FrLiHgS2 (space group I-4m2); MS-B86bl; hole effective mass (harmonic mean over directions): 0.866 m_0
Sr3La3AlGa2Si3 (space group C2); rVV10 (remark: doubtful: it includes the strain energy of another functional's geometry); formation energy: -0.5 eV per atom
HfTiS4 (space group Imma); DFT-r2SCAN; volume: 21 Å³/atom
LaLuCu2O2Te2 (space group P4mm); DFT-r2SCAN; wavenumber of the lowest-lying optical phonon at the Brillouin zone centre (negative if imaginary): 36.62 cm-1
Pb6CdTe7 (space group I4/mmm); DFT-PBEsol; electron band mass: 0.14 m_0
Mg3Te2Se (space group Immm); DFT-PBEsol; volume: 24 Å³/atom
solid hydrogen peroxide (HO) (space group P41212); DD-r2SCANH; calculated Eg (direct): 10.50 eV
YPd5Ga (space group P4/mmm); PET-OMAD-S (machine-learned potential); polycrystalline shear modulus in the Voigt-Reuss-Hill approximation: 49.06 GPa; VRH-averaged elastic modulus E: 131.6 GPa; stiffness matrix element C11: 192.8 GPa; stiffness matrix element C12: 110.9 GPa; stiffness matrix element C13: 111.5 GPa; stiffness matrix element C33: 190.4 GPa
Mg3InSc4Ni2 (space group Amm2); r2SCAN+rVV10; mean density of states in a window of roughly ±0.4 eV centred on EF: 0.532 states/eV per atom
AgMnO2 (space group C2/m), +1% biaxial strain in the (100) plane; optB86b-vdW+SOC (remark: not the ground state); mean density of states in a window of roughly ±0.2 eV centred on EF: 0.127 states/eV per atom; highest spin moment of any atom: 3.611 Bohr magnetons; magnitude of the largest atomic orbital magnetic moment: 0.006 Bohr magnetons
NiPt2Pd (space group P4/mmm); DFT-PBEsol; wavenumber of the lowest-lying optical phonon at the Brillouin zone centre (negative if imaginary): 84.02 cm-1
tin sesquiselenide (Sn2Se3) (space group C2/m); r2SCAN+rVV10; mean density of states in a window of roughly ±0.4 eV centred on EF: 0.391 states/eV per atom
Sr2CuO2Cl (space group R-3m); HSE06+BSE; ground-state direct-exciton binding energy: 1.613 eV; energy of the lowest optically active exciton: 2.828 eV
TiV2Cr (space group P4/mmm); MACE-MPA-0 (machine-learned potential) (remark: doubtful: the cell is unstable against strain in DFT); bulk modulus K: 140 GPa
PbGe (space group Pmma); DFT-HSE06; mean density of states in a window of roughly ±0.2 eV centred on EF: 0.216 states/eV per atom; average Fermi velocity: 8.501 10⁵ m/s
SnHfO3 (space group R3m); DFT-r2SCAN; D_calc: 8.062 g/cc; nearest-neighbor distance averaged over all atoms: 2.057 Å; lattice parameter a: 5.847 Å; lattice parameter c: 7.204 Å; average distance from the Sn site to its 3 nearest neighbors: 2.228 Å
AlSc3Ru2 (space group P4/mmm); DFT-r2SCAN; ρ0 × λ (∥ c): 19.47 10⁻¹⁶ Ω m²
NaLa2FeO6 (space group R-3); DFT-PBEsol; polycrystalline shear modulus in the Voigt-Reuss-Hill approximation: 40.02 GPa; VRH-averaged elastic modulus E: 107.3 GPa; stiffness matrix element C11: 182.1 GPa; stiffness matrix element C12: 70.57 GPa; stiffness matrix element C13: 73.74 GPa; stiffness matrix element C33: 209.2 GPa
SrMnAs (space group P4/nmm); r2SCAN+D3(BJ) (remark: not the ground state; doubtful: it relaxed to a cell whose proportions differ from the given one's by over 8%); formation energy: -0.8 eV per atom
SrNi2As2 (space group I4/mmm); optB86b-vdW; volume: 18 Å³/atom
Ba2SrAl2As4 (space group C2/m); DFT-PBEsol (remark: without LO-TO splitting); highest-frequency Γ mode without LO–TO splitting: 363 cm-1
Li2InAlSeS3 (space group P1), +1.6% biaxial strain parallel to (001), zero out-of-plane strain; optB86b-vdW; calculated band gap: 2.6 eV
NiW3B4 (space group Cm); MACE-MPA-0 (machine-learned potential) (remark: without LO-TO splitting); highest-frequency Γ mode without LO–TO splitting: 569 cm-1
Pb4SnTe5 (space group R-3m), -1% biaxial strain in the (0001) plane; DFT-r2SCAN; volume: 34 Å³/atom